| Compound | Space group | Case | Theory | Calculated band gap [eV] | measured |
|---|---|---|---|---|---|
| Y$_{2}$WCo$_{2}$ | Immm, orthorhombic | - | BEEF-vdW | 0.00 | - |
| stannite Cu$_{2}$HgGeS$_{4}$ | - | (110) biaxial strain, ε = -1% | HSE06 | 1.17 | unstrained Cu2HgGeS4 (high-temperature orthorhombic, Pmn21): band gap 1.6 eV |